{"compound": "unsupported 6-cation-layer ZrO2 (110) slab cleaved from the tetragonal P42/nmc phase", "system": "indexed on a 3.6 × 3.6 × 5.2 Å cell, 1×2 cell, bare, held to its symmetry", "method": "r2SCAN+rVV10", "remark": "not checked against measurements; keeps its phase only while its symmetry is held", "surface stress along the cell's 5.08 Å edge (positive if tensile) [N/m]": -0.01, "surface stress perpendicular to the cell's 5.08 Å edge (positive if tensile) [N/m]": 1.02, "magnitude of the shear surface stress along the cell's 5.08 Å edge [N/m]": 0.00}